Calculated properties

Formula & System & Functional & Remark & Hf 4f7/2 CLS relative to the substrate component [eV] \\
\hline
fluorine-terminated m-HfO2(001) with a bridging F density of 7.6 nm⁻² & surface Hf atom (bonded to 4 O, 2 F and H; 1.1 Å below the adsorbate-free surface's top heavy atom) beside intact adsorbed GeH4, adsorbed at a surface density of 0.95 × 10¹⁴ per cm² & PBEsol ΔSCF on r²SCAN+rVV10 geometries & its lab check passed, but had no case like this; one of several forms of this termination; the surface is metastable, as it has a lower form; less sure for a transition metal in a compound & 0.12 \\